RPBE ΔSCF on r2SCAN+rVV10 geometries gives a surface Cu atom (bonded to 9 Cu, and to N of the adsorbate; 0.2 Å above the adsorbate-free surface's top heavy atom) beside intact adsorbed NMe3 on bare Cu(111) slab (1.14 nm⁻² coverage) (remark: its lab check passed, but had no case like this) a core-level Cu 2p3/2 binding energy (from the Fermi level, calibrated to one measured line) of 932.43 eV and a core-level Cu 2p3/2 binding-energy shift (relative to the substrate's own line) of -0.38 eV.